Calculated properties

We ran r²SCAN on the C interstitial (Cᵢ) in Y₈Ru₃Pd₂₁ (Fm3̄m) and found that its Eb of one added C atom is 1.77 eV, its relaxation volume Ω_rel of an interstitial carbon atom is -1.1 Å3 and its change in total magnetization of the cell upon insertion of one C atom is 0.00 Bohr magnetons.

We ran r²SCAN on the C interstitial (Cᵢ) in Ti₃Pd₅In (P4/mmm) and found that its Eb of one added C atom is 1.88 eV, its relaxation volume Ω_rel of an interstitial carbon atom is 8.3 Å3 and its change in total magnetization of the cell upon insertion of one C atom is -0.01 Bohr magnetons.

When the C interstitial (Cᵢ) in Zr₆Pd₁₆Ga₇ (Fm3̄m) is calculated with r²SCAN, the Eb of one added C atom is 1.52 eV, the relaxation volume Ω_rel of an interstitial carbon atom is -1.4 Å3 and the change in total magnetization of the cell upon insertion of one C atom is 0.00 Bohr magnetons.

When the C interstitial (Cᵢ) in Y₁₀Rh₃Pd₂₇ (I4/m) is calculated with GGA-PBEsol, the Eb of one added C atom is 2.19 eV and the relaxation volume Ω_rel of an interstitial carbon atom is 5.0 Å3.

When the C interstitial (Cᵢ) in C15 LaNi₂ (Fd3̄m) is calculated with r²SCAN, the Eb of one added C atom is 0.27 eV, the relaxation volume Ω_rel of an interstitial carbon atom is 10.4 Å3 and the change in total magnetization of the cell upon insertion of one C atom is 0.00 Bohr magnetons.

When interstitial C in Zr9Ta3Pd32Al14 (Cmm2) is calculated with r²SCAN, the Eb of one added C atom is 2.14 eV, the relaxation volume Ω_rel of an interstitial carbon atom is 0.9 Å3 and the change in total magnetization of the cell upon insertion of one C atom is 0.00 Bohr magnetons.

When interstitial C in ZrNi4Cd (F-43m) is calculated with BEEF-vdW (remark: in a cell of 24 atoms), the Eb of one added C atom is -2.19 eV and the relaxation volume Ω_rel of an interstitial carbon atom is 11.6 Å3.

We ran r²SCAN on the C interstitial (Cᵢ) in Mg₂Ni₃Ga (R3̄m) and found that its Eb of one added C atom is -1.61 eV, its relaxation volume Ω_rel of an interstitial carbon atom is 9.0 Å3 and its change in total magnetization of the cell upon insertion of one C atom is 0.00 Bohr magnetons.